Within PBEsol, a neutral niobium antisite on the ruthenium site (NbRu) in orthorhombic TiNbWRu (#47) (32-atom supercell) is found to have a density of states within about 0.4 eV of the Fermi level of 0.683 states/eV per atom.

tetragonal HfRuPtSi₂ (#119) was studied in TASK, where its density of states within about 0.4 eV of the Fermi level equals 0.321 states/eV per atom.

A cadmium dopant on a palladium site (CdPd) in tetragonal TiPd₂ (#139) (1 out of 18) was studied in HSE06, where its density of states within about 0.4 eV of the Fermi level equals 0.396 states/eV per atom.

Within r2SCAN+rVV10, monoclinic ZrCo₃Si₂ (#12) is found to have a density of states within about 0.4 eV of the Fermi level of 0.629 states/eV per atom.

monoclinic NiPd₃Au₃In₂ (#8) was studied in PBEsol, where its density of states within about 0.4 eV of the Fermi level equals 0.484 states/eV per atom, its shear modulus (Hill average) equals 34.39 GPa, its Young's modulus (Hill average) equals 96.49 GPa, its highest zone-centre vibration of the computed cell equals 187.1 cm⁻¹, its energy of mixing from Pd4Au3In2 and Ni4Au3In2 in the C2/m structure equals 12.48 meV/atom and its Poisson's ratio (Hill average) equals 0.403.

A neutral gold vacancy defect (VAu) (next to 3 Au, 4 Rh and 7 Zn) in trigonal Rh₂Au₃Zn₄ (#164) (36-atom supercell) was studied in r2SCAN+SOC, where its density of states within about 0.4 eV of the Fermi level equals 0.267 states/eV per atom.

Within r2SCAN+SOC, rhombohedral Na₃Pt₁₀Si₅ (#155) is found to have a density of states within about 0.4 eV of the Fermi level of 0.330 states/eV per atom.

monoclinic TaNb₆Ru₇ (#12) was studied in PBEsol, where its density of states within about 0.4 eV of the Fermi level equals 0.573 states/eV per atom, its shear modulus (Hill average) equals 98.51 GPa, its Young's modulus (Hill average) equals 261.8 GPa, its Poisson's ratio (Hill average) equals 0.329, its longitudinal speed of sound in a polycrystal equals 5.914 km/s and its transverse speed of sound in a polycrystal equals 2.986 km/s.

A neutral Sn-on-Pb antisite (site 5 of 5) in Pb5SnS5Te (P3m1) (36-atom cell) was studied in rVV10, where its density of states within about 0.4 eV of the Fermi level equals 0.054 states/eV per atom.

Within r2SCAN+D3(BJ)-ATM+SOC, a neutral aluminum vacancy defect (VAl) (site 3 of 5) in tetragonal La₂AgAl₇ (#115) (40-atom supercell) is found to have a density of states within about 0.4 eV of the Fermi level of 0.296 states/eV per atom.

A neutral iridium vacancy defect (VIr) in tetragonal CaIr₂SiGe (#107) (25-atom supercell) was studied in PBEsol, where its density of states within about 0.4 eV of the Fermi level equals 0.353 states/eV per atom.

monoclinic La₄CoSnBi (#11) was studied in r2SCAN+rVV10, where its density of states within about 0.4 eV of the Fermi level equals 0.547 states/eV per atom.

A neutral Al vacancy (site 2 of 2) in TiTaRu4Al2 (P4/mmm) (32-atom cell) was studied in PBEsol, where its density of states within about 0.4 eV of the Fermi level equals 0.718 states/eV per atom.

hexagonal ZrAgCu (#187) was studied in r2SCAN+SOC, where its density of states within about 0.4 eV of the Fermi level equals 0.623 states/eV per atom.

A neutral barium antisite on the magnesium site (BaMg) (14-fold site) in tetragonal Ba₃SrMg₄ (#123) (32-atom supercell) was studied in r²SCAN, where its density of states within about 0.4 eV of the Fermi level equals 0.949 states/eV per atom.

hexagonal Au₅Ag (#187) was studied in rMS-RPBEl (remark: doubtful), where its density of states within about 0.4 eV of the Fermi level equals 0.331 states/eV per atom.

Within WC, trigonal Pt₂ZnGa₂ (#164) is found to have a density of states within about 0.4 eV of the Fermi level of 0.304 states/eV per atom.

Within mBEEF, a sulfur dopant on a chlorine site (SCl) (site 2 of 4) in monoclinic Sc₅CCl₈ (#12) (1 out of 16) is found to have a density of states within about 0.4 eV of the Fermi level of 0.337 states/eV per atom.

A zirconium dopant on a tantalum site (ZrTa) (site 1 of 2) in trigonal HfTi₂TaN₄ (#156) (doped with 25% zirconium) was studied in r2SCAN+D3(BJ), where its density of states within about 0.4 eV of the Fermi level equals 0.348 states/eV per atom.

Within PBEsol, orthorhombic W₂MoVO₈ (#35) is found to have a density of states within about 0.4 eV of the Fermi level of 0.403 states/eV per atom, a shear modulus (Hill average) of 130.7 GPa, a Young's modulus (Hill average) of 340.4 GPa, a Poisson's ratio (Hill average) of 0.302, a longitudinal speed of sound in a polycrystal of 7.418 km/s and a transverse speed of sound in a polycrystal of 3.952 km/s.

A neutral gallium vacancy defect (VGa) (site 4 of 4) in tetragonal Sr₂Zn₃Ga₅ (#115) (30-atom supercell) was studied in PBEsol, where its density of states within about 0.4 eV of the Fermi level equals 0.358 states/eV per atom.

A neutral barium interstitial (Baᵢ) in hexagonal BaSi₂ (#191) (36-atom supercell) was studied in r²SCAN, where its density of states within about 0.4 eV of the Fermi level equals 0.457 states/eV per atom.

tetragonal Ba₂Al₂P₂N (#139) was studied in r²SCAN, where its density of states within about 0.4 eV of the Fermi level equals 0.267 states/eV per atom.

orthorhombic In₅Bi₂Te (#42) was studied in MS0, where its density of states within about 0.4 eV of the Fermi level equals 0.434 states/eV per atom.

rhombohedral Cu₄Al₃ (#148) was studied in HSE06, where its density of states within about 0.4 eV of the Fermi level equals 0.142 states/eV per atom.

orthorhombic HgSnSe (#67) was studied in rev-vdW-DF2, where its density of states within about 0.4 eV of the Fermi level equals 0.170 states/eV per atom.

monoclinic WTa₄Nb₂ (#8) was studied in r²SCAN, where its density of states within about 0.4 eV of the Fermi level equals 1.125 states/eV per atom and its energy of mixing from WNb6 and WTa6 in the C2/m structure equals -2.878 meV/atom.

Within PBEsol, Y3CuAl3Ge2 (P31m) is found to have a density of states within about 0.4 eV of the Fermi level of 0.419 states/eV per atom.

An oxygen dopant on a carbon site (OC) in hexagonal Nb₄ZnAlC₂ (#187) (1 out of 8) was studied in HSE06, where its density of states within about 0.4 eV of the Fermi level equals 0.378 states/eV per atom.

Ni9GeSb2 (P4/mmm) was studied in LDA, where its density of states within about 0.4 eV of the Fermi level equals 0.689 states/eV per atom.

Within rVV10, an antimony dopant on a sulfur site (Sb_S) (site 7 of 7) in monoclinic Mo₃VS₇Te (#6) (1 out of 14) is found to have a density of states within about 0.4 eV of the Fermi level of 0.394 states/eV per atom.

Within HSE06, Sb substituting for Mo in MoAl5 (P6322) (1 in 8) is found to have a density of states within about 0.4 eV of the Fermi level of 0.263 states/eV per atom.